Computed values

the (100) Zr₃SiN surface (Cmcm) (3.4 Å film) was studied in DFT-HSE06, where its DOS near EF (about ±0.2 eV) equals 0.662 states/eV per atom.

the (110) lanthanum antimonide surface (P4/mmm) (8.8 Å film) was studied in DFT-PBEsol (remark: doubtful), where its DOS near EF (about ±0.2 eV) equals 0.531 states/eV per atom.

Ti₂PSe₂ (R3̄m) was studied in HISS, where its DOS near EF (about ±0.2 eV) equals 0.318 states/eV per atom.

the (110) CrRu₂Zn surface (P4/mmm) (6.1 Å film) was studied in HISS, where its DOS near EF (about ±0.2 eV) equals 0.667 states/eV per atom.

Sc₂Ni₆Si (P3̄m1) was studied in DFT (LDA), where its DOS near EF (about ±0.2 eV) equals 0.555 states/eV per atom.

Within r²SCAN+rVV10+SOC, the (001) BaPtGa surface (P2₁3) (10.2 Å film) is found to have a DOS near EF (about ±0.2 eV) of 0.464 states/eV per atom.

the (001) WP₄ surface (C2/c) (5.4 Å film) was studied in DFT-r2SCAN, where its DOS near EF (about ±0.2 eV) equals 0.522 states/eV per atom.

the (001) Fe₂Ir surface (Cmcm) (4.0 Å film) was studied in DFT (LDA) (remark: not the ground state), where its DOS near EF (about ±0.2 eV) equals 1.776 states/eV per atom, its degree of spin polarisation around EF equals -20.36 % and its maximum site-projected spin moment equals 2.409 Bohr magnetons.